Calculated properties

Task: estimate the r2SCAN+rVV10 result for a top Ni atom (originally bonded to 5 Cl) carrying 2 PEt3 on NiCl2(10-14) (1.44 nm² cell) (remark: another spin state is close in energy).
Answer: Bader atomic charge of Ni 0.57 e, net Bader charge of all ligands 0.72 e, outward relaxation of the Ni atom 3.10 Å, length of the shortest bond between Ni and a surface atom 2.18 Å and N_b(Ni–surface), remaining 1